Formula  Case  Functional  Remark  Barrier for the wall to step through the defect (harder direction) [eV]
Ta replacing Ti at the 180° (100) DW in tetragonal-phase BaTiO₃  with a and b clamped to SrTiO3, charge +1, defect at (0.5, 0.5, 0.5) of the non-polar parent's cell, one defect per 65 Å² of wall, wall moving held flat  r2SCAN on r2SCAN+rVV10 geometries  not checked against measurements; uncorrected for its images' field, which can attract the wall  0.235